Calculated properties

titanium(III) nitride [#225], Ru in an interstitial position (Ru<sub>i</sub>) by PBEsol on r2SCAN geometries (remark: not checked against measurements) → heat of solution of Ru from bulk ruthenium 9.65 eV
ruthenium monoaluminide [#221], Zn replacing Al (ZnAl), rich limits set by the pure elements or spontaneous vacancies, ignoring other compounds by r2SCAN meta-GGA (remark: not checked against measurements) → Zn impurity formation energy in the Ru-rich limit, referenced to bulk Zn 0.32 eV, Zn impurity formation energy in the Al-rich limit, referenced to bulk Zn 1.74 eV
interstitial La in PSG, P/Si = 0.125, charge +3, Fermi level at mid-gap, mean over cells' lowest sites by r2SCAN meta-GGA (remark: not checked against measurements; the glass is a bond-switching model) → heat of solution relative to bulk La -1.26 eV, incorporation energy relative to an isolated La atom -5.19 eV
Mo [Im-3m], Ru on Mo's site by r2SCAN meta-GGA (remark: not checked against measurements) → heat of solution of Ru from bulk ruthenium 0.62 eV
tantalum disilicide [#180], Mo in an interstitial position (Mo<sub>i</sub>) by r2SCAN meta-GGA (remark: not checked against measurements) → heat of solution of Mo from bulk molybdenum 5.14 eV
rhodium interstitial in amorphous SiO<sub>2</sub>, charge -1, Fermi level at mid-gap, mean over cells' lowest sites by r2SCAN+rVV10 on r2SCAN geometries (remark: not checked against measurements; a learned potential made the glass) → heat of solution relative to bulk Rh 5.15 eV, incorporation energy relative to an isolated Rh atom -0.64 eV
amorphous SiBCN with 8 at.% H (Si<sub>28</sub>B<sub>24</sub>N<sub>54</sub>C<sub>8</sub>H<sub>10</sub> model), one HF molecule, at one cell's lowest site, centred 2.51 Å from the nearest atom of the undisturbed glass, closest contact H to N 1.53 Å by r2SCAN on r2SCAN+rVV10 geometries (remark: not checked against measurements; the glass is a bond-switching model; for the intact gas, which may also react with the glass) → insertion energy (from the gas phase, negative when bound) -0.76 eV
bismuth interstitial in amorphous WN, relaxed from the largest voids, mean over sites by PBEsol on r2SCAN geometries (remark: not checked against measurements; a learned potential made the glass; the glass settled further at some sites) → heat of solution relative to bulk Bi 1.54 eV
Ti<sub>2</sub>AlN [#194], W in an interstitial position (W<sub>i</sub>) by RPBE on r2SCAN geometries (remark: not checked against measurements; a lower, disordered structure isn't counted) → heat of solution of W from bulk tungsten 3.67 eV
titanium disilicide [#70], P trapped at a vacancy of Ti, P next to 7 Si and 4 Ti, one Si atom moved from its own site to a site of Ti, including the vacancy's formation, P taken from PH3 with release of H2, removed Ti referred to the pure element by RPBE on rescaled r2SCAN geometries (remark: not checked against measurements) → solution energy without ZPE correction 4.04 eV, solution energy including r2SCAN zero-point energy 3.86 eV
zirconium [#194], O trapped at a vacancy, O next to 5 Zr, including the vacancy's formation, O taken from O2 gas by RPBE on rescaled r2SCAN geometries (remark: not checked against measurements; a site further from the vacancy may bind it more) → solution energy without ZPE correction -3.08 eV, solution energy including r2SCAN zero-point energy -3.06 eV
lead interstitial in amorphous InGaZnO<sub>4</sub>, charge +4, Fermi level at mid-gap, mean over cells' lowest sites by r2SCAN+rVV10 on r2SCAN geometries (remark: not checked against measurements; a learned potential made the glass) → heat of solution relative to bulk Pb -0.64 eV, incorporation energy relative to an isolated Pb atom -3.74 eV
Nb4N3 [I4/mmm], interstitial Cu by r2SCAN meta-GGA (remark: not checked against measurements) → heat of solution of Cu from bulk copper 2.95 eV
molybdenum interstitial in amorphous Ni<sub>50</sub>Zr<sub>50</sub>, relaxed from the largest voids, mean over sites by r2SCAN meta-GGA (remark: not checked against measurements; a learned potential made the glass) → heat of solution relative to bulk Mo 0.88 eV, E<sub>sol</sub>(TS) of the lowest-barrier hop, ref. bulk Mo 1.81 eV
cobalt disilicide [#225], Mn replacing Si (MnSi), rich limits set by the pure elements or spontaneous vacancies, ignoring other compounds by optB86b-vdW on r2SCAN geometries (remark: not checked against measurements) → Mn impurity formation energy in the Co-rich limit, referenced to bulk Mn 0.08 eV, Mn impurity formation energy in the Si-rich limit, referenced to bulk Mn 0.75 eV
tantalum(III) nitride [#187], Cu replacing Ta (CuTa) by r2SCAN meta-GGA (remark: not checked against measurements) → solution energy of Cu relative to bulk Cu and bulk Ta 4.19 eV